First-principles data

An N atom (bonded to C and N, and to Ru of the surface) of intact adsorbed 1,2,4-triazole on Ru(0001) (clean surface) (at a coverage of 0.99/nm²) was studied in r2SCAN ΔSCF on r2SCAN+rVV10 geometries (remark: not checked against measurements), where its core-level N 1s binding-energy shift (relative to N bonded to C and N in gaseous triazole, after adding the adsorbate-free surface's work function) equals -1.87 eV, its initial-state part of the N 1s shift (relative to N bonded to C and N in gaseous triazole, after adding the adsorbate-free surface's work function) equals 1.70 eV and its final-state (screening) part of the N 1s shift (relative to N bonded to C and N in gaseous triazole, after adding the adsorbate-free surface's work function) equals -3.57 eV.
Within r2SCAN+rVV10, single Fe atom on freestanding 1T-ZrS₂ monolayer with one S vacancy in the top S layer (landing site when arriving from above) is found to have a Bader charge of Fe of 0.22 e, a Hirshfeld-partitioned spin magnetization on Fe of 2.99 μ_B, a total spin magnetic moment of 2 μ_B, a shortest iron–sulfur distance of 2.29 Å and a shortest iron–zirconium distance of 2.72 Å.
Within ωB97M-V//ωB97X-D3(BJ), the dissociation of IF₇⁻ into IF₆⁻ and F in the gas phase (remark: not checked against measurements; unsure, as CCSD(T) disagrees) is found to have a D(0 K) of 1.16 eV.
A Ga atom (bonded to 4 O; 3.97 Å from the defect) at an O vacancy holding one H (charge +1; as H on metal; the missing O was bonded to 2 In and 1 Ga; nearest metals In at 2.1 Å, In at 2.1 Å, Ga at 2.8 Å, Zn at 3.7 Å and Ga at 3.9 Å) in amorphous In-Ga-Zn oxide (In:Ga:Zn = 2:1:1) was studied in LAK on r2SCAN geometries (remark: such values missed their lab check; a learned potential made the glass; includes a lasting rearrangement of the glass), where its ⁷¹Ga QCC (C_Q) equals 26.1 MHz.